DFT results

[AM05] BaSrCa2Sb2 [I4mm, #107] (remark: doubtful: it includes the strain energy of another functional's geometry): energy relative to the composition-weighted average of SrCaSb and BaCaSb in their I4/mmm forms = 4.720 meV per atom